Computed values

With TASK on r2SCAN geometries, we obtain for heavily Zn-doped InAlP2 (P-4m2) with 6.25% substitution on the In sublattice (6.8×10²⁰ cm⁻³) (periodically doped ordered alloy, neutral impurities, r2SCAN cell parameters from before doping, excluding SOC) (remark: the same calculation in HSE06 missed its lab check) a hole optical mass of 0.656 m0 and an ω_p (unscreened) of 1.20 eV. Calculations on the etch step (*Ge)SiHF2 → *GeF + SiHF(g) (SiHF leaving) on (111) surface of germanium with every outermost atom terminated by a single hydrogen atom (simulation cell of 1.25 nm²) with HSE06-D3(BJ)//r2SCAN+rVV10 (remark: r2SCAN+rVV10 missed its lab check on desorption) yield a reaction energy to separated products of 3.69 eV. With r2SCAN+rVV10, we obtain for an MFM capacitor at 0 V (ferroelectric: tetragonal P4mm PbTiO3 (001), both electrodes: Au (001)) (16 cation planes thick, ending in TiO2 below and PbO above, fcc Au strained to fit the film, abrupt single-domain model, polarized toward the top interface, at the interface that the polarization points away from) (remark: not checked against measurements; the electrode is strained by up to 5.7%) an areal density of O(film)–Au(electrode) contacts of 13.3 per nm², a min. contact length (film O to electrode Au) of 2.26 Å, a mean contact distance between the film's oxygen and the electrode's gold atoms of 2.27 Å, an areal density of Ti(film)–Au(electrode) contacts of 26.6 per nm², a min. contact length (film Ti to electrode Au) of 3.21 Å and a mean contact distance between the film's titanium and the electrode's gold atoms of 3.21 Å. Calculations on Zr-site Os in monoclinic ZrO2 (charge +1, spin 3/2, about C1 symmetry, nucleus: O with 1 Os at 2.04 Å and 3 Zr at 2.23 to 2.52 Å, 2.04 Å from the atom with the most spin) with HSE06 hybrid DFT yield a site-projected net spin of p character (PAW sphere) of 0.068 electrons. With harmonic transition-state theory on optB88-vdW//rev-vdW-DF2, we obtain for the splitting of surface-bound Si3H8 into adsorbed SiH3SiHSiH3 and one hydrogen adatom on the silicon-terminated (112) face of tetragonal WSi2 precovered with 8.0 chlorine atoms per square nanometer (in-plane cell area 1.24 nm²) (remark: the same calculation in rev-vdW-DF2 missed its lab check on clean surfaces' barriers; the surface itself rearranges; the layer rearranges into a lower form than its reference; the layer has a lower arrangement that the search missed; counts from the reactant's rearranged layer; the top may be too high, as its layer is in a higher form than the reactant's; may include a further rebuilding of the surface) a log10 k_fwd (s⁻¹) at 200 °C of -6.1, a log10 k_fwd (s⁻¹) at 300 °C of -3.1 and a log10 k_fwd (s⁻¹) at 400 °C of -0.9. Calculations on the gas-phase protolysis SiH2I2 + (CH3)2NNH2 → SiHI2NHN(CH3)2 + H2 with r2SCAN-D4//ωB97X-D3(BJ) (remark: the same calculation in ωB97M-V missed its lab check on activation energies) yield a singlet TS enthalpy relative to isolated reactants (T = 298 K) of 120.6 kJ mol⁻¹. With HSE06 hybrid DFT, we obtain for Si-site B adjacent to Si-site Ge in β-Si3N4 (charge 0, spin 1/2, about Cs symmetry, nucleus: Ge with 4 N at 1.81 to 1.89 Å, part of the defect, 1.89 Å from the atom with the most spin) (remark: the isotropic part lacks core polarization) a ⁷³Ge principal hyperfine coupling constant of smallest magnitude of 14.1 MHz, a principal HFCC A(⁷³Ge), intermediate in magnitude of 14.3 MHz and a principal component of A(⁷³Ge) with the largest absolute value of 16.0 MHz. With HSE06 on r2SCAN+rVV10 geometries, we obtain for planar-constrained hexagonal h-Al0.67Sc0.33N with 16.7% of the cations replaced by Y (in-plane cell vectors of the wurtzite phase's (0001) plane scaled by -2% biaxial strain, one special quasi-random Al24Sc16Y8N48 cell) (remark: not checked against measurements) an energy referenced to the wurtzite film of 280.2 meV per formula unit.